DFT results

Compound & Space group & Case & Method & Result \\
\hline
monoclinic HfO2 & P21/c & C on O's site next to Y on Hf's site & PBE0 & metastable E(0/-) - E$_{VBM}$ 3.81 eV; metastable E(-/2-) - E$_{VBM}$ 3.73 eV \\
monoclinic ZrO2 & P21/c & Mg on Zr's site next to Mg on Zr's site & DFT (r2SCAN) & metastable E(2-/3-) - E$_{VBM}$ 1.29 eV; metastable E(3-/4-) - E$_{VBM}$ 1.01 eV \\